First-principles data

With OFR2, we obtain for orthorhombic MnCuPtAu (Pmmm) an average DOS within approximately ±0.4 eV of the Fermi level of 0.268 states/eV per atom and a largest atomic spin magnetic moment of 4.023 μ_B.